## chromium indium telluride (CrInTe₄) (P2/m, monoclinic), uniaxial strain ∥ [010]: -3%
GGA-PBEsol results
volume per atom: 27.0 Å^3/atom

## L10 CoPt (P4/mmm, tetragonal), (001) plane strained biaxially by +1.5%
GGA-PBEsol results
calculated bandgap: 0.00 eV
measured: unstrained CoPt (phase not stated): band gap = 0 eV (metallic, no gap)